r²SCAN run on Y3GaTe2 (C2/m) finished: bulk modulus = 58 GPa
r²SCAN run on tetragonal Fe11Co5 (P4/mmm) finished: bulk modulus = 197 GPa
r²SCAN run on K2Ga2Sb2O7 (P-3m1) finished: bulk modulus = 49 GPa
r²SCAN run on AgAsO2 (P21) finished: bulk modulus = 50 GPa
r²SCAN run on orthorhombic Na3Au2Sn (Fmm2) finished: bulk modulus = 36 GPa
r²SCAN run on tetragonal Mg2AgIn8 (P4/mmm) finished: bulk modulus = 46 GPa
r²SCAN run on cubic Cu2MnIn (Fm-3m) finished: bulk modulus = 111 GPa
r²SCAN run on tetragonal V8N (P42/mnm) finished: bulk modulus = 214 GPa
r²SCAN run on hexagonal LiZnSb (P63mc) finished: bulk modulus = 51 GPa
r²SCAN run on orthorhombic Sr8Cu3In4N5 (Immm) finished: bulk modulus = 54 GPa
r²SCAN run on cubic quadruple perovskite NdMn7O12 finished: bulk modulus = 211 GPa
r²SCAN run on orthorhombic CrRh5 (Cmmm) finished: bulk modulus = 241 GPa
r²SCAN run on trigonal NaGaP (P-3m1) finished: bulk modulus = 25 GPa
r²SCAN run on triclinic Sr3Ga4O9 (P-1) finished: bulk modulus = 82 GPa
r2SCAN+rVV10 run on orthorhombic Cd(NH2)I (Pmma) finished: bulk modulus = 23 GPa
r²SCAN run on monoclinic SrCaH4 (P21/m) finished: bulk modulus = 43 GPa